Calculated properties

a-SiO₂ (4.1 OH/nm²), reaction OH* + ethanedithiol → C2H5S2* + H2O (ethanedithiol = 1,2-ethanedithiol), A = 1.45 nm² per cell by r²SCAN+rVV10 (remark: one patch of a glass that a learned potential made; the slab has a lower form) -> Si–S bond length of the newly formed bond in the product 2.11 Å